Simulation summary

According to transition-state theory on r2SCAN+rVV10, the reaction Cl* + RuO4 → RuO4Cl* (bound by one of its O in the place of that Cl) on Cl-terminated monoclinic HfO₂(1̄11) (2.3 terminal and 6.9 bridging Cl nm⁻²) (1.31 nm² periodic slab, gas held at 10 Pa) (remark: this method missed its lab check on sticking probabilities; includes the strain of a crowded layer; the product can fall back, so it assumes a further step that takes 1 s) has a log10 of the net rate per site in s⁻¹ at 150 °C, ignoring competing reactions of -20.1, a log10 of the net rate per site in s⁻¹ at 250 °C, ignoring competing reactions of -18.6, a log10 of the net rate per site in s⁻¹ at 350 °C, ignoring competing reactions of -17.6 and a log10 of the net rate per site in s⁻¹ at 450 °C, ignoring competing reactions of -16.8. At the transition-state theory on rev-vdW-DF2//r2SCAN+rVV10 level, the reaction O-H* + RuCp2 → O-Ru(C5H5)* + CpH (RuCp2 = bis(cyclopentadienyl)ruthenium) on amorphous SiO₂ after drying, with exposed, strained Si and a free OH coverage of 1.4 per nm² (1.45 nm² periodic slab, gas held at 10 Pa) (remark: this method missed its lab check on sticking probabilities; one patch of a glass that a learned potential made; the slab has a lower form) shows a log10 of the net rate per site in s⁻¹ at 150 °C, ignoring competing reactions of -17.9, a log10 of the net rate per site in s⁻¹ at 250 °C, ignoring competing reactions of -13.5, a log10 of the net rate per site in s⁻¹ at 350 °C, ignoring competing reactions of -10.6 and a log10 of the net rate per site in s⁻¹ at 450 °C, ignoring competing reactions of -8.6.